At the r²SCAN+rVV10 with dielectric-dependent hybrid r²SCAN band edges level, P-4m2 InGaSb2(001) [zincblende (100)] on P-4m2 HgCdTe2(001) [zincblende (100)], fit 2 (remark: not checked against measurements) shows a ΔE_v (InGaSb2 relative to HgCdTe2) of 0.38 eV and a ΔE_c (InGaSb2 relative to HgCdTe2) of -0.06 eV.